{"compound": "α-cristobalite SiO2(101) with 4.9 × 10¹⁴ F atoms per cm²", "system": "etch step (*O)SiF3 + *Si-F → *O-*Si + SiF4(g) (SiF4 leaving, with a neighbour's F; once the site has reacted with 2 HF), 1.63 nm^2 surface supercell", "method": "transition-state theory on HSE06-D3(BJ)//r2SCAN+rVV10", "remark": "r2SCAN+rVV10 missed its lab check on barriers; a lower path may exist", "log10 of the rate constant for crossing the barrier (in s⁻¹) at 25 °C": -39.0, "log10 of the rate constant for crossing the barrier (in s⁻¹) at 250 °C": -17.1, "log10 of the rate constant for crossing the barrier (in s⁻¹) at 600 °C": -5.5}